Computed values

Ca₂LaN₂ (calcium lanthanum nitride) (P6₃/mmc) / r²SCAN+rVV10 / average volume per atom: 22 Å3/atom
intermetallic NaSrBi (P-62m) / PBE / average volume per atom: 34 Å3/atom